DFT results

Task: estimate the r²SCAN+rVV10 result for BCl3 adsorbed on silicon (100)-(2×1) terminated with one Br per dimer atom (adsorbed as the whole molecule, 0.85 per square nanometre).
Answer: shortest nonbonded distance from adsorbate B to surface Br 3.44 Å and largest change in B-Cl bond length on adsorption 0.005 Å